Simulation summary

We ran ωB97M-V//ωB97X-D3(BJ) on gaseous WCl3Br (name: bromotrichlorotungsten) (remark: the singlet is spin-contaminated, so the true gap is probably about twice this) and found that its singlet–triplet splitting ΔEST (singlet minus triplet, no ZPE) is 0.31 eV. We ran ωB97M-V//ωB97X-D3(BJ) on gaseous RuCl3⁺ (triplet, cation of: ruthenium trichloride) (remark: the singlet is spin-contaminated, so the true gap is probably about twice this) and found that its singlet–triplet splitting ΔEST (singlet minus triplet, no ZPE) is 0.35 eV. When gaseous MoCpH (name: (cyclopentadienyl)hydridomolybdenum) is calculated with PBE0-D3(BJ)//ωB97X-D3(BJ) (remark: the singlet is spin-contaminated, so the true gap is probably about twice this; a ground state's spin is unsure), the singlet–triplet splitting ΔEST (singlet minus triplet, no ZPE) is 0.25 eV. When gaseous MoO(OMe)⁻ (triplet, anion of: methoxooxomolybdenum) is calculated with r2SCAN-D4//ωB97X-D3(BJ) (remark: the singlet is spin-contaminated, so the true gap is probably about twice this), the singlet–triplet splitting ΔEST (singlet minus triplet, no ZPE) is 0.11 eV. We ran ωB97M-V//ωB97X-D3(BJ) on gaseous Te2 (name: ditellurium) (remark: the singlet is spin-contaminated, so the true gap is probably about twice this) and found that its singlet–triplet splitting ΔEST (singlet minus triplet, no ZPE) is 0.19 eV. We ran r2SCAN-D4//ωB97X-D3(BJ) on gaseous TaCl(NH2)⁻ (triplet, anion of: amidochlorotantalum) (remark: the singlet is spin-contaminated, so the true gap is probably about twice this; a ground state's spin is unsure) and found that its singlet–triplet splitting ΔEST (singlet minus triplet, no ZPE) is -0.06 eV. When gaseous ZrCl2I⁻ (triplet, anion of: dichloroiodozirconium) is calculated with B2GP-PLYP-D3(BJ)//ωB97X-D3(BJ) (remark: the singlet is spin-contaminated, so the true gap may differ much; a ground state's spin is unsure), the singlet–triplet splitting ΔEST (singlet minus triplet, no ZPE) is 0.07 eV. When gaseous MoOCl(OiPr) (name: chloro(isopropoxo)oxomolybdenum) is calculated with B2GP-PLYP-D3(BJ)//ωB97X-D3(BJ) (remark: the singlet is spin-contaminated, so the true gap may differ much), the singlet–triplet splitting ΔEST (singlet minus triplet, no ZPE) is 0.20 eV. When gaseous RhOI2⁻ (triplet, anion of: diiodooxorhodium) is calculated with r2SCAN-D4//ωB97X-D3(BJ) (remark: the singlet is spin-contaminated, so the true gap is probably about twice this), the singlet–triplet splitting ΔEST (singlet minus triplet, no ZPE) is 0.26 eV. We ran ωB97M-V//ωB97X-D3(BJ) on gaseous PdO(OH)⁺ (triplet, cation of: hydroxooxopalladium) (remark: the singlet is spin-contaminated, so the true gap may differ much; spin-contaminated) and found that its singlet–triplet splitting ΔEST (singlet minus triplet, no ZPE) is 0.24 eV. We ran r2SCAN-D4//ωB97X-D3(BJ) on gaseous IrCp(NH3) (name: ammine(cyclopentadienyl)iridium) (remark: the singlet is spin-contaminated, so the true gap is probably about twice this) and found that its singlet–triplet splitting ΔEST (singlet minus triplet, no ZPE) is 0.25 eV. When gaseous MoCp(OH) (name: (cyclopentadienyl)(hydroxo)molybdenum) is calculated with r2SCAN-D4//ωB97X-D3(BJ) (remark: the singlet is spin-contaminated, so the true gap is probably about twice this), the singlet–triplet splitting ΔEST (singlet minus triplet, no ZPE) is 0.25 eV. When gaseous ZrCl⁺ (triplet, cation of: zirconium monochloride) is calculated with B2GP-PLYP-D3(BJ)//ωB97X-D3(BJ) (remark: the singlet is spin-contaminated, so the true gap is probably about twice this), the singlet–triplet splitting ΔEST (singlet minus triplet, no ZPE) is 0.21 eV. When gaseous TaHCl⁻ (triplet, anion of: chlorohydridotantalum) is calculated with B2GP-PLYP-D3(BJ)//ωB97X-D3(BJ) (remark: the singlet is spin-contaminated, so the true gap is probably about twice this; a ground state's spin is unsure), the singlet–triplet splitting ΔEST (singlet minus triplet, no ZPE) is 0.25 eV. We ran ωB97M-V//ωB97X-D3(BJ) on gaseous Ru(EtCp)⁻ (triplet, anion of: (ethylcyclopentadienyl)ruthenium) (remark: the singlet is spin-contaminated, so the true gap is probably about twice this; a ground state's spin is unsure) and found that its singlet–triplet splitting ΔEST (singlet minus triplet, no ZPE) is 0.18 eV. When gaseous MoF4 (name: molybdenum tetrafluoride) is calculated with B2GP-PLYP-D3(BJ)//ωB97X-D3(BJ) (remark: the singlet is spin-contaminated, so the true gap is probably about twice this), the singlet–triplet splitting ΔEST (singlet minus triplet, no ZPE) is 0.44 eV.